Simulation summary

## the gas-phase reaction Ir(hfac)(chd) + H2 → IrH(chd) + Hhfac, chd: 1,3-cyclohexadiene, hfac: hexafluoroacetylacetonato
PBE0-D3(BJ) results
remark: not checked against measurements
ΔrH(298 K): 169.0 kJ mol⁻¹
ΔS_rxn at 298 K and 1 bar: 83 J/(mol K)

## gas-phase reaction NbEt5 + H2O → NbEt4(OH) + C2H6
ωB97M-V//PBE0-D3(BJ) results
remark: not checked against measurements
ΔrH(298 K): -158.3 kJ mol⁻¹
Gibbs energy change on reaction at 298 K and 1 bar: -168 kJ mol⁻¹
Gibbs energy change on reaction at 500 K and 1 bar: -173 kJ mol⁻¹
Gibbs energy change on reaction at 700 K and 1 bar: -176 kJ mol⁻¹

## gas-phase reaction GaCl2(NHiPr) → GaHCl2 + HN=CMe2
ωB97M(2)//PBE0-D3(BJ) results
remark: not checked against measurements
ΔrH(298 K): 119.2 kJ mol⁻¹

## the gas-phase reaction cyclo[C(CH(CH3)2)CH2CH2C(CH3)CHCH] → cyclo[C(C(CH2)(CH3))CH2CH2C(CH3)CHCH] + H2
ωB97M(2)//PBE0-D3(BJ) results
remark: not checked against measurements
heat of reaction, ΔH, at 298 K: 111.9 kJ mol⁻¹

## gas-phase reaction In(OEt)3 → InH(OEt)2 + MeCHO
PBE0-D3(BJ) results
remark: not checked against measurements
ΔrH(298 K): 76.1 kJ mol⁻¹
ΔS_rxn at 298 K and 1 bar: 165 J/(mol K)

## gas-phase reaction WCl5 + SiH3OSiOSiH3 → W(SiCl(OSiH3)2)Cl4, second reactant: a molecular model of a twofold Si, which is a silylene; surface modeled: silica
PBE0-D3(BJ)//ωB97X-D3(BJ) results
remark: not checked against measurements; the new group bends back onto the metal, which a surface may not allow; strong spin-orbit coupling is left out; the bond is only partly broken in the product
reaction enthalpy ΔH_r (298 K): -195.6 kJ mol⁻¹

## the gas-phase reaction SiHMe(OEt)2 + H2O → SiHMe(OH)(OEt) + EtOH
CCSD(T)//PBE0-D3(BJ) results
remark: not checked against measurements
ΔrH(298 K): 6.6 kJ mol⁻¹

## gas-phase reaction CH3CH2CH3 → C2H5 + CH3
CCSD(T)//PBE0-D3(BJ) results
heat of reaction, ΔH, at 298 K: 369.1 kJ mol⁻¹

## the gas-phase protolysis ZrF4 + HCOOH → Zr(HCOO)F3 + HF
r²SCAN-D4//ωB97X-D3(BJ) results
remark: the same calculation in ωB97M-V missed its lab check on transition metals' reaction enthalpies
reaction enthalpy ΔH_r (298 K): 18.3 kJ mol⁻¹

## gas-phase reaction Ir(hfac)(C2H4)2 + NH3 → Ir(NH2)(C2H4)2 + Hhfac, hfac: hexafluoroacetylacetonato
PBE0-D3(BJ) results
remark: not checked against measurements
ΔrH(298 K): 170.7 kJ mol⁻¹
ΔS_rxn at 298 K and 1 bar: 59 J/(mol K)

## gas-phase reaction Mo(CH2CHCH2)4 → Mo(CH2CHCH2)2(CH2CHCH) + CH3CHCH2
ωB97M-V//PBE0-D3(BJ) results
remark: not checked against measurements
heat of reaction, ΔH, at 298 K: 158.7 kJ mol⁻¹

## the gas-phase reaction Zr(iPr)(OMe)3 → ZrH(OMe)3 + propene
PBE0-D3(BJ) results
remark: not checked against measurements
ΔrH(298 K): 112.4 kJ mol⁻¹
ΔS_rxn at 298 K and 1 bar: 158 J/(mol K)